DFT results

| Compound | Symmetry | Functional | Remark | Semilocal electron affinity [eV] | Semilocal ionisation energy [eV] |
|---|---|---|---|---|---|
| (011)-oriented Sm2OS2 surface | P21/c, monoclinic | r2SCAN | about 0.8 eV more on a face of like energy; 4f levels left out | 2.69 | 5.47 |